Computed values

formula & system & method & remark & result \\
\hline
Al(hfac)Cl2 adsorbed on Al-terminated θ-CuAl2(001) & hfac: hexafluoroacetylacetonate & r2SCAN+rVV10//rev-vdW-DF2 & the same calculation in rev-vdW-DF2 missed its lab check & surface binding energy of the adsorbate, Eb (negative if bound) -2.72 eV; formation energy (against Al(s), HCl(g), H2O(g), CH4(g), HF(g) and H2(g)) 3.65 eV \\
MeOH adsorbed on TiN(111), with a full layer of NH in the places of the next N & 1.08 intact molecules per nm² & vdW-DF2 & not checked against measurements; an idealized termination & adsorption energy, negative when adsorption is favourable -0.31 eV \\
atomic Cl adsorbed on bare Rh(111) & coverage 1.01 per nm² & rev-vdW-DF2 & the same calculation in r2SCAN+rVV10 missed its lab check & adsorption energy, negative when adsorption is favourable -3.62 eV; E_ads (vs. ½ Cl₂) -2.21 eV \\
ZrCp(NMe2)3 adsorbed on hydroxylated wurtzite ZnO(10-10), with 3.0 terminal OH, 3.0 bridging OH and 3.0 H2O per nm² & 0.75 intact molecules per nm² & RPBE-D3//r2SCAN+rVV10 & not checked against measurements; at best metastable, as a reacted form is lower in r2SCAN+rVV10 & adsorption energy, negative when adsorption is favourable -0.93 eV \\
H₂O/α-quartz SiO₂(0001) (9.7 F nm⁻²) & 0.70 intact molecules per nm² & rev-vdW-DF2//r2SCAN+rVV10 & not checked against measurements & adsorption energy, negative when adsorption is favourable -0.27 eV \\
AlMe2Cl adsorbed on bare monoclinic HfO2(001) & 0.95 intact molecules per nm² & HSE06-D3//r2SCAN+rVV10 & not checked against measurements; counts from the monomer, though the vapour can be largely dimers; the surface is metastable, as it has a lower form; a bond of the surface opens & adsorption energy, negative when adsorption is favourable -3.56 eV \\
O-precovered Ir(111) (5.8 O per nm²) with adsorbed CO & surface cell area 1.03 nm² & rev-vdW-DF2 & this method missed its lab check on clean surfaces & surface binding energy of the adsorbate, Eb (negative if bound) -2.12 eV; weakening of adsorption relative to the clean surface (positive if weaker) 0.06 eV \\
NH₃/NiSi(010), clean surface, Pnma setting (b shortest) & 0.89 intact molecules per nm² & r2SCAN+rVV10 & not checked against measurements; the thin slab distorts; the surface is metastable, as it has a lower form & adsorption energy, negative when adsorption is favourable -1.31 eV \\
NH₃ on Mo(110) precovered with 1.7 ethylbenzene molecules per nm² & 1.75 nm² cell, PhEt: ethylbenzene & RPBE//rev-vdW-DF2 & the same calculation in rev-vdW-DF2 missed its lab check on clean surfaces; the search may have missed a lower arrangement of the layer & surface binding energy of the adsorbate, Eb (negative if bound) -0.28 eV \\
hexafluoroacetylacetone (enol) adsorbed on Ge(100)-(2×1), with one Cl on each dimer atom & 0.78 intact molecules per nm² & HSE06-D3//r2SCAN+rVV10 & not checked against measurements & adsorption energy, negative when adsorption is favourable -0.35 eV \\
MoBr3 adsorbed on Si-terminated Mo3Si(110) & - & rev-vdW-DF2 & this method missed its lab check & surface binding energy of the adsorbate, Eb (negative if bound) -4.62 eV; E_f [reference phases: Mo(s), HBr(g), H₂(g)] -3.75 eV \\
CH₃NCH₂ on the mixed hafnium/nitrogen-terminated HfN (100) surface & - & optB88-vdW//rev-vdW-DF2 & the same calculation in rev-vdW-DF2 missed its lab check; the program warned about an electronic state & surface binding energy of the adsorbate, Eb (negative if bound) -2.15 eV; E_f [CH₄(g)/NH₃(g)/H₂(g) reference] 0.90 eV \\